When Ba4SrAu2S7O in No. 8 is calculated with DFT-PBEsol (remark: without LO-TO splitting), the highest zone-center phonon is 472 cm-1.

When Pt7Ni2 intermetallic in No. 162 is calculated with hybrid DFT (HSE06), the density of states within about 0.2 eV of the Fermi level is 0.508 states/eV per atom, the spin polarisation near the Fermi level is -8.32 % and the largest spin moment on one atom is 1.487 μB.

When Fe3Ga intermetallic in No. 71 (uniaxial strain ε = +1% along [010]) is calculated with PET-OMat-S (machine-learned potential), the energy relative to the unstrained cell is 0.283 meV/atom and the uniaxial stress, positive in tension is 0.687 GPa.

We ran SevenNet-0 (machine-learned potential) on KHfF5 (potassium hafnium fluoride) in No. 71 and found that its lowest optical phonon at the zone centre (negative if imaginary) is -27.27 cm⁻¹.

When CaYS2 (calcium yttrium sulfide) in No. 166 is calculated with DFT-PBEsol, the elastic constant C13 is 55.98 GPa, the elastic constant C33 is 127.6 GPa, the elastic constant C44 is 69.35 GPa, the Drude plasma energy (mean over directions) is 4.810 eV, the Drude plasma energy (in the basal plane) is 5.149 eV and the Drude plasma energy (along c) is 4.050 eV.

When Ge-III ((001) in-plane biaxial strain of +3%) is calculated with hybrid DFT (HSE06), the computed band gap is 0.51 eV.

We ran LDA (VWN) on Zn2Sc3InO8 in R-3m and found that its computed smallest direct gap is 2.900 eV.

When Cd3MnSe4 (cadmium manganese selenide) in No. 160 is calculated with HSE12s (remark: not the ground state; without LO-TO splitting), the highest zone-center phonon is 228 cm-1.

When MgCdSSe in No. 156 ((0001) biaxial strain, ε_∥ = -1.5%, ε_⊥ = 0) is calculated with DFT (r2SCAN), the energy relative to the unstrained cell is 5.022 meV/atom and the mean in-plane stress, positive in tension is -1.978 GPa.

We ran DFT (r2SCAN) on La4SeS3F4 in No. 42 and found that its mean electronic relative permittivity is 5.374 and its long-wavelength refractive index (mean over directions) is 2.318.

We ran DFT-PBEsol on ScTiFe4 intermetallic in No. 216 (remark: doubtful) and found that its volume is 12.8 Å³/atom.

When Pd2PtTe3Se3 in R3 is calculated with WC, the volume is 21.6 Å³/atom.